Zn(acac)* → Zn* + acac* on the Cu(111) surface, acac: acetylacetonate | harmonic transition-state theory on rev-vdW-DF2 (remark: this method missed its lab check on barriers) | 200 °C forward rate constant, log10(k/s⁻¹) 4.1 | 300 °C forward rate constant, log10(k/s⁻¹) 5.7 | 400 °C forward rate constant, log10(k/s⁻¹) 6.8 | log10 of the reverse rate constant in s⁻¹ at 300 °C, per site at unit coverages 12.1
β-Si3N4(0001) (OH: 6.0 nm⁻², NH: 6.0 nm⁻²), etch step (*N)2(*NH)SiF + HF(g) + NH3(g) → (*N)(*NH)SiF2 + *NH + NH3(g) (HF breaking the Si-N back bond (to *N), with NH3 as the proton's relay), 1.50 nm² supercell | HSE06-D3(BJ)//r2SCAN+rVV10 (remark: not checked against measurements; a better way to the gas may need less; the surface is metastable, as it has a lower form) | E_des of the gaseous product 0.42 eV
polar o-HfO2 with 12.5% of the cations replaced by B and 3.12% of the O sites left vacant as compensation, zero external stress, random alloy modelled by one Hf28B4O62 SQS | r2SCAN meta-GGA (remark: not checked against measurements) | bulk modulus K (VRH) 170 GPa | shear modulus (Voigt–Reuss–Hill average) 82 GPa
wurtzite CoO(0001) with 5.7 bridging OH per nm² (a model of cobalt's native oxide), reaction Ru(EtCp)2 → C14H17Ru* + H* (by C-H scission, and then H2O leaves to the gas; Ru(EtCp)2 = bis(ethylcyclopentadienyl)ruthenium) at a full inhibitor layer of aniline (bound by aniline + OH* → C6H6N* + H2O; 3.6 per nm²), less one molecule per cell,, 1.40 nm² cell, gas at 10 Pa | transition-state theory on r2SCAN+rVV10 (remark: not checked against measurements; an unconfirmed saddle; the reference layer relaxed to a lower form; with estimated vibrations) | Arrhenius Ea of the reaction from the adsorbed state at 250 °C 1.83 eV | base-10 logarithm of the Arrhenius A factor for reaction from the adsorbed precursor state in s⁻¹ at 250 °C 12.4 | log10 of the forward rate constant from the adsorbed state (s⁻¹) at 250 °C -5.2 | log10 of the fraction of impinging molecules that react at 250 °C -20.1
RuO(MeCp) adsorbed on Ru(0001) | rev-vdW-DF2 (remark: this method missed its lab check) | E_form using solid Ru and CH4, H2O and H2 gases as references 5.33 eV
amorphous In-Ga-Zn-O (In:Ga:Zn = 3:1:1), O atom (bonded to 3 In and 1 Ga; 3.86 Å from the defect) at an O vacancy holding two H (charge +2; as one H on metal and a hydroxyl; the missing O was bonded to 3 In; nearest metals In at 1.8 Å, In at 2.5 Å, In at 2.7 Å, Zn at 3.3 Å and In at 3.5 Å) | r2SCAN meta-GGA (remark: not checked against measurements; a learned potential made the glass; without the cell's charged background, about 0.2 eV higher per unit of positive charge; with the core hole its sign may differ) | initial-state O 1s core-level binding energy shift relative to the O average in the defect-free film 0.30 eV | defect-induced initial-state shift in the O 1s binding energy of the same atom -0.04 eV
gaseous Co(CO)2(NO)(NCMe), name: (acetonitrile)dicarbonyl(nitrosyl)cobalt | ωB97M-V//ωB97X-D3(BJ) (remark: spin-contaminated; the ion is at best metastable) | Co(3d) character of the attached electron's orbital at the anion's equilibrium geometry 76 % | N(2p) character of the attached electron's orbital at the anion's equilibrium geometry 9 % | C(2p) character of the attached electron's orbital at the anion's equilibrium geometry 5 % | root-mean-square radius of the excess electron's orbital at the optimized anion geometry 1.4 Å
single-silanol-terminated (101) surface of α-cristobalite SiO2 with a hydroxyl density of 4.9 nm⁻², etch step (*O)SiF3 + PF5(g) → *OPF4 + SiF4(g) (PF5 breaking the last Si-O back bond; once the site has reacted with 2 HF), 1.63 nm² supercell | transition-state theory on rev-vdW-DF2//r2SCAN+rVV10 (remark: r2SCAN+rVV10 missed its lab check on barriers) | base-10 logarithm of the reaction rate in s⁻¹ per unoccupied site, starting from the gaseous reactant at 1 Torr and 25 °C -29.1 | base-10 logarithm of the reaction rate in s⁻¹ per unoccupied site, starting from the gaseous reactant at 1 Torr and 250 °C -17.5 | base-10 logarithm of the reaction rate in s⁻¹ per unoccupied site, starting from the gaseous reactant at 1 Torr and 600 °C -11.2 | log10 k (k in s⁻¹, reaction from the adsorbed state, 25 °C) -21.7 | log10 k (k in s⁻¹, reaction from the adsorbed state, 250 °C) -8.7 | log10 k (k in s⁻¹, reaction from the adsorbed state, 600 °C) -1.8
SiH3(NEt2) adsorbed on hydroxylated anatase TiO2(001), with 4.7 terminal OH per nm², coverage 0.78 × 10¹⁴ cm⁻², molecular state | HSE06-D3//r2SCAN+rVV10 (remark: not checked against measurements; the real surface's reconstruction is left out; at best metastable, as a reacted form is lower in r2SCAN+rVV10) | Ead (negative values indicate attraction to the surface) -0.95 eV
NiSi2, close-packed B-type step (triangular microfacet) on the (111) surface, CaF2 structure, single-trilayer step on unreconstructed (331) vicinal, complete Si/Ni/Si terraces of width 7.7 Å, minimum-energy PBEsol edge termination at the center of the chemical potential window, 6-coordinate Ni as its least coordinated site, stoichiometry preserved | DFT (PBEsol) (remark: the same calculation in r2SCAN+rVV10 missed its lab check) | E_step per period along the step 424 meV | E_step per unit length 111.1 meV/Å
β-Ga2O3 (C2/m), tellurium dopant on an oxygen site, O site in a shell of 4 Ga, mean radius 2.01 Å, charge states +6 and +5 with net moments of 0 μB and 1 μB respectively, the +5 state being metastable | DD-r2SCAN (remark: it has rearranged away from the named sites; the same atoms are lower as another defect; one charge is never the lowest (negative U); an unsure charge correction; one vibration describes it poorly; such values missed their lab check) | SHR in charge state +6, from the geometry of charge state +5 39 | effective harmonic phonon energy of the q = +6 potential energy curve in the +6/+5 configuration coordinate diagram 51 meV | effective harmonic phonon energy of the q = +5 potential energy curve in the +6/+5 configuration coordinate diagram 35 meV
baddeleyite-type HfO2, tungsten dopant on a hafnium site neighboring a vacancy on the oxygen sublattice, minimum-energy configuration at every charge state | r2SCAN meta-GGA (remark: the supercell may bias an open shell's anisotropy; not checked against measurements) | lowest principal value of the elastic dipole tensor for q = -1, EF = E_VBM (positive = expansive) -6.3 eV | P2 (principal elastic dipole components ordered P1 ≤ P2 ≤ P3, positive = expansive), q = -1, EF = E_VBM 0.0 eV | elastic dipole tensor, max. principal value (q = -1, EF at VBM, > 0 for expansion) 4.2 eV
tetragonal SnO2 (P42/mnm) doped with 8.6×10²⁰ cm⁻³ Ta (3.12% of the Sn sites), regularly spaced neutral dopants, constrained to the pristine r2SCAN cell, no SO coupling | HSE06 on r2SCAN geometries (remark: not checked against measurements) | electron Fermi energy (EF − Ec) with the donors replaced by host atoms and their electrons compensated by jellium 1.159 eV
TiAlN2 (I41/amd), Pt migration by the vacancy mechanism, an ordered alloy, on N's site, paired with a vacancy of N | PBEsol on r2SCAN geometries (remark: not checked against measurements) | solute–vacancy binding energy (positive = attractive) 1.03 eV
calcium- and germanium-codoped wurtzite GaN, with 16.7% and 16.7% of cation sites occupied, respectively, zero external stress, random alloy modelled by one Ga32Ca8Ge8N48 SQS | DFT (PBEsol) (remark: not checked against measurements) | static dielectric constant perpendicular to c at fixed strain 11.40 | static dielectric constant along c at fixed strain 12.45
adsorbate-free W (110) facet, surface W atom (bonded to H and 10 W, and to C and Si of the adsorbate; 0.1 Å above the adsorbate-free surface's top heavy atom) beside reacted SiMe2(NMe2)2 (split into C5H15N2Si (on W) and CH3 (on W)), at a coverage of 0.88/nm² | r2SCAN ΔSCF on r2SCAN+rVV10 geometries (remark: its lab check passed, but had no case like this; other products may be lower) | binding energy of the W 4f7/2 photoemission line (zero at the Fermi level, calibrated using one measured line) 31.32 eV | W 4f7/2 chemical shift referenced to the substrate's own W 4f7/2 line -0.07 eV | initial-state contribution to the substrate-referenced tungsten 4f7/2 binding-energy shift 0.07 eV | final-state contribution to the W 4f7/2 core-level shift relative to the substrate peak -0.14 eV
conversion of adsorbed Rh(CH2CHCH2)(CO)2 and adsorbed oxygen into adsorbed Rh(CO)2 and adsorbed CH2CHCH2O on Rh(111) | harmonic transition-state theory on rev-vdW-DF2 (remark: this method missed its lab check on barriers; the saddle is only one stage's, and another may be higher; DFT didn't follow the whole path) | log10 of the forward reaction rate per site in s⁻¹ at unit coverages and 200 °C -4.1 | log10 of the forward reaction rate per site in s⁻¹ at unit coverages and 300 °C -1.1 | log10 of the forward reaction rate per site in s⁻¹ at unit coverages and 400 °C 1.1 | log10 of the reverse rate constant in s⁻¹ at 300 °C, per site at unit coverages 4.6
In-Ga-O in the amorphous phase (In:Ga at. ratio 1:2), O atom (neighbours Ga at 1.83 Å (which has 4 O), In at 2.08 Å (5 O), In at 2.08 Å (4 O); 2.09 Å from the defect) at an O vacancy holding one H (charge +1; as H on metal; the missing O was bonded to 4 In; nearest metals In at 2.1 Å, In at 2.2 Å, In at 2.3 Å, Ga at 3.3 Å and In at 3.6 Å) | LAK ΔSCF on r2SCAN geometries (remark: not checked against measurements; a learned potential made the glass; without the cell's charged background, about 0.2 eV higher per unit of positive charge) | ΔEB(O 1s) with respect to the pristine-film O average -0.09 eV
conversion of adsorbed MoO2Br2 and adsorbed aluminum into adsorbed MoO2Br and adsorbed AlBr on Mo(321) | harmonic transition-state theory on r2SCAN+rVV10//rev-vdW-DF2 (remark: the same calculation in rev-vdW-DF2 missed its lab check on barriers; the barrier may be too low, as DFT didn't follow the whole path) | log10 of the forward reaction rate per site in s⁻¹ at unit coverages and 200 °C 6.3 | log10 of the forward reaction rate per site in s⁻¹ at unit coverages and 300 °C 7.5 | log10 of the forward reaction rate per site in s⁻¹ at unit coverages and 400 °C 8.3 | log10 of the reverse rate constant in s⁻¹ at 300 °C, per site at unit coverages 6.1
second intermediate in the aqueous cleavage of the Si-O bond of Si(OH)F2-OSiH3 (a cluster model of SiO2) by HF with acetic acid, 3 further explicit waters, etchant at 1 mol/L, its parts already together, associative path; at this point: adduct | ωB97M-V/SMD//B3LYP-D4 | Si-O Wiberg bond order (bond to the leaving group) 0.40 | partial charge on the central Si from IAO population analysis 2.02 e | IAO charge q(O) of the leaving atom -0.86 e
gas-phase dissociative electron attachment e⁻ + AsMe2(iPr) → AsMe2⁻ + iPr | r2SCAN-D4//ωB97X-D3(BJ) (remark: not checked against measurements) | thermodynamic threshold energy at 0 K 1.69 eV
single gas-phase pair of neutral Ni atoms, lowest electronic state identified | scalar-relativistic r2SCAN | E(HOMO) at a distance of 2 Å -3.65 eV
bare TiN(100), reaction Ru(tmm)(CO)3 → C7H5O3Ru* + H* (by C-H scission, with the H going to the surface's N; Ru(tmm)(CO)3 = tricarbonyl(trimethylenemethane)ruthenium), 1.16 nm² cell | rev-vdW-DF2//r2SCAN+rVV10 (remark: not checked against measurements) | E(adsorbed products) − E(separated reactants) 0.39 eV
amorphous InGaZnO4 (cooled at 3 K/ps), O atom (bonded to 1 In, 1 Ga and 2 Zn; 3.73 Å from the defect) at an O vacancy holding two H (charge +2; as one H on metal and a hydroxyl; the missing O was bonded to 2 In and 1 Zn; nearest metals In at 2.1 Å, Zn at 2.1 Å, In at 2.2 Å, Ga at 2.9 Å and Zn at 3.4 Å) | LAK on r2SCAN geometries (remark: such values missed their lab check; a learned potential made the glass) | ¹⁷O quadrupole coupling C_Q (eQV_zz/h) 3.15 MHz